Simulation summary

crystal; symmetry; theory; remark; highest zone-center phonon [cm⁻¹]
YAlO3; I4/mcm; MACE-MPA-0 (machine-learned potential); without LO-TO splitting; 771